Ba2NiRuTe6 (P21) by r²SCAN -> crystallographic density D_x 6.24 g/cc, decomposition energy (negative if stable) 76 meV per atom, E_coh 3.82 eV atom⁻¹, density of states at the Fermi energy 0.22 per eV per atom
cubic Al2Co3CuTi2 (Pn-3m, cubic) by r²SCAN -> enthalpy of formation -0.50 eV atom⁻¹
orthorhombic Ca2La4N6Ni3 (Immm, orthorhombic), double counting: fixed, bands: pbesol, kelvin: 600 by PBEsol+DMFT at 600 K with a fixed double counting -> magnetic-ion PDOS normalized to the total DOS at the poorer DMFT gap edge (0 when the gap is absent or determined by a wide band) 0.00 %
monoclinic BIr3Sb (P21/m, monoclinic) by r2SCAN+rVV10 -> volume per atom 15.5 Å3/atom